Simulation summary

## monoclinic Co3FeMnNiPd2 [C2/m]
hybrid DFT (HSE06) results
remark: doubtful: it includes the strain energy of another functional's geometry
enthalpy of mixing ΔH_mix from the C2/m end members MnFeCo3Ni3 and MnFeCo3Pd3: -4.506 meV/atom